compound; space group; method; volume per atom [Å³ per atom]
Ba₂MgS₃; P3̄m1, trigonal; vdW-DF-C09; 26.7